First-principles data

## monoclinic VNbO4(0 1 0) surface (C2/m), VNbO4 termination above VNbO4
r2SCAN+U results
height of occupied surface states above the valence-band maximum (VBM): 0.14 eV
mean in-plane tensile surface stress: 2.2 N/m

## monoclinic ZrSi2O6(1 0 0) surface (C2/c), 2 O termination above Si and O
r2SCAN meta-GGA results
height of occupied surface states above the valence-band maximum (VBM): 0.35 eV
E_CBM − ESS (lowest unoccupied surface state): 0.41 eV
mean in-plane tensile surface stress: -0.8 N/m

## hexagonal AlCoDy3S7(10-10) surface (P63), S termination above S and Dy
r2SCAN meta-GGA results
remark: 4f levels left out
height of occupied surface states above the valence-band maximum (VBM): 0.16 eV
mean in-plane tensile surface stress: 1.6 N/m

## tetragonal GaBe2CuS4(1 0 2) surface (I-42m), 2 S termination above CuBe2GaS2
r2SCAN meta-GGA results
height of occupied surface states above the valence-band maximum (VBM): 0.35 eV
E_CBM − ESS (lowest unoccupied surface state): 0.46 eV
mean in-plane tensile surface stress: 0.5 N/m

## orthorhombic PuRb2Cl5(1 1 0) surface (Pnma), Cl termination above Cl
r2SCAN+rVV10 results
height of occupied surface states above the valence-band maximum (VBM): 0.39 eV
mean in-plane tensile surface stress: 0.4 N/m

## rhombohedral CrScN2(10-14) surface (R-3m), CrScN2 termination above CrScN2
r2SCAN meta-GGA results
height of occupied surface states above the valence-band maximum (VBM): 0.27 eV
mean in-plane tensile surface stress: 3.5 N/m

## orthorhombic Sb6O15S2(1 0 0) surface (Ccc2), O termination above O, S, SbO, O, O, O, Sb, Sb and O
r2SCAN meta-GGA results
height of occupied surface states above the valence-band maximum (VBM): 0.45 eV
E_CBM − ESS (lowest unoccupied surface state): 0.21 eV
mean in-plane tensile surface stress: -0.1 N/m

## Ba2ZnMoO6 (Fm-3m), (100) surface, ending in half a plane of Ba over O
r2SCAN meta-GGA results
height of occupied surface states above the valence-band maximum (VBM): 0.23 eV
mean in-plane tensile surface stress: 0.5 N/m

## Ba3Cu2O5 (Immm), (114) surface, ending in Cu over BaO
r2SCAN meta-GGA results
height of occupied surface states above the valence-band maximum (VBM): 0.20 eV
E_CBM − ESS (lowest unoccupied surface state): 0.23 eV
mean in-plane tensile surface stress: -0.1 N/m

## melilite-type Be2Y2GeO7(1 0 1) surface, Y termination above O
r2SCAN meta-GGA results
height of occupied surface states above the valence-band maximum (VBM): 0.75 eV
E_CBM − ESS (lowest unoccupied surface state): 0.11 eV
mean in-plane tensile surface stress: -0.2 N/m

## akimotoite (MgSiO3) (R-3), (01-12) surface, ending in O over O and Mg
r2SCAN meta-GGA results
height of occupied surface states above the valence-band maximum (VBM): 0.72 eV
E_CBM − ESS (lowest unoccupied surface state): 1.32 eV
mean in-plane tensile surface stress: 1.5 N/m

## antifluorite Na2Te(1 1 0) surface, a half-occupied layer of Na2Te termination above Na2Te
r2SCAN+rVV10 results
height of occupied surface states above the valence-band maximum (VBM): 0.25 eV
mean in-plane tensile surface stress: 0.1 N/m

## orthorhombic Al2PbO4(1 0 0) surface (Ama2), a half-occupied layer of PbO termination above AlO
r2SCAN meta-GGA results
height of occupied surface states above the valence-band maximum (VBM): 0.68 eV
mean in-plane tensile surface stress: -0.2 N/m

## tetragonal SrBa3F8(1 0 2) surface (I4/mmm), SrBa3F8 termination above SrBa3F8
r2SCAN meta-GGA results
height of occupied surface states above the valence-band maximum (VBM): 0.47 eV
mean in-plane tensile surface stress: 0.3 N/m

## monoclinic BiLaCaSrO6(0 1 0) surface (Pc), O termination above O and SrO
r2SCAN meta-GGA results
height of occupied surface states above the valence-band maximum (VBM): 0.49 eV
E_CBM − ESS (lowest unoccupied surface state): 0.70 eV
mean in-plane tensile surface stress: 0.4 N/m

## hexagonal K3Nb3O12B2(10-10) surface (P-62m), a half-occupied layer of O termination above K
r2SCAN meta-GGA results
height of occupied surface states above the valence-band maximum (VBM): 1.39 eV
mean in-plane tensile surface stress: 2.4 N/m